First-principles data

ErCu4Au (F-43m) was studied in r²SCAN, where its elastic constant (C11) equals 201 GPa, its elastic constant (C12) equals 104 GPa and its elastic constant (C44) equals 45.1 GPa.